DFT results

Formula	Space group	System	Theory	Remark	Result
amorphous InGaZnO$_{4}$ with 6.9 OH per 100 Å² of surface	-	reaction OH* + aniline → NHPh* + H2O, 1.16 nm² cell	optB88-vdW//r2SCAN+rVV10	r2SCAN+rVV10 missed its lab check on barriers; one patch of a glass that a learned potential made; the slab has a lower form	transition-state energy relative to the adsorbed state 0.60 eV; TS energy relative to separated reactants -0.56 eV
reaction Mo(C6H6)(CO)3* → Mo(cyclo[CCHCHCHCHCH])(CO)3* + H* on Mo(110)	-	-	harmonic transition-state theory on r2SCAN+rVV10//rev-vdW-DF2	the same calculation in rev-vdW-DF2 missed its lab check on barriers; it probably has a faster way to split	log10(k$_{f}$/s⁻¹) at 200 °C 3.1; log10(k$_{f}$/s⁻¹) at 300 °C 5.2; log10(k$_{f}$/s⁻¹) at 400 °C 6.6; lg(k$_{rev}$/s⁻¹) at 300 °C, site-normalised, unit coverages 0.0; log10 γ at 300 °C, γ = reaction probability per gas-surface collision 0.0
surface-hydroxylated m-ZrO$_{2}$($\bar{1}$11) (4.5 OH_br/nm²)	-	O atom (bonded to C, and to Zr of the surface) of intact adsorbed Mo(CO)6, coverage 0.75 per nm²	HSE06 ΔSCF on r2SCAN+rVV10 geometries	its lab check passed, but had no case like this	O 1s core-level binding energy (CLBE, from the surface's pre-adsorption vacuum level, aligned to one measured peak) 539.11 eV; O 1s relative binding energy (substrate line set to zero) 4.47 eV
ordered Hf$_{0.5}$Zr$_{0.5}$O$_{2}$	Pc, no. 7	C replacing O ($\mathrm{C_{O}}$), polar orthorhombic phase, Hf and Zr in alternate (001) planes, charge +2, at a 4-fold site of O, C1 symmetry	PBEsol at r2SCAN's lattice	-	mean separation of the defect's carbon atom from 2 neighbouring oxygen atoms 1.471 Å
Si-terminated C54 TiSi2(010) under a thin melt-quenched TiN layer	-	layer of 44 atoms per nm², mean of 2 samples, cut with its top layer 0.72 Å above the next (Ti) layer, 163 Å² surface cell, with a the shortest axis and c the longest	LAK + Boltzmann transport	the same calculation in r2SCAN missed its lab check on pure metals; a learned potential made the layer; the bare face reconstructs in this cell; so thin a layer can crystallize, which makes the result depend on the cell	degree of diffuse electron scattering, 1 - p (0 when purely specular) 0.815; surface-scattering contribution to the resistivity–thickness product per surface, thick-film limit, averaged over current directions 15.78 μΩ cm nm; one surface's contribution to (ρ − ρ$_{0}$)d in a thick film with current along [100] 14.68 μΩ cm nm; one surface's contribution to (ρ − ρ$_{0}$)d in a thick film with current along [001] 16.93 μΩ cm nm
α-quartz SiO$_{2}$	-	vacant Si site adjacent to P replacing Si ($\mathrm{Va_{Si}}$–$\mathrm{P_{Si}}$), charge 0, spin 1/2, about C1 symmetry, nucleus: Si with 4 O at 1.61 to 1.62 Å, 3.11 Å from the atom with the most spin	HSE	the isotropic part lacks core polarization	²⁹Si HFC A$_{xx}$ (principal value of smallest magnitude) 0.47 MHz; ²⁹Si hyperfine parameter A$_{2}$ (principal values ordered by magnitude) 0.49 MHz; ²⁹Si principal hyperfine coupling constant of largest magnitude -0.77 MHz
bare W(110) slab	-	bis(cyclopentadienyl)dihydridomolybdenum adsorbed on a full inhibitor layer of acetic acid (bound by AcOH → C2H3O2* + ½ H2; 7.4 per nm²), 1.48 nm² cell	rev-vdW-DF2//r2SCAN+rVV10	not checked against measurements	E$_{ads}$ of the molecule (negative = bound) -0.43 eV
Al-doped tetragonal (P42/nmc) HfO$_{2}$ with Al on 6.25% of cation sites and compensating vacancies on 1.56% of O sites	-	clamped to the polar phase's (111) plane at +1% biaxial strain, in its own lowest orientation, one quasi-random Hf30Al2O63 cell	r²SCAN	not checked against measurements; the tetragonal cell is distorted, and is tetragonal only on average	mean high-frequency relative permittivity 4.59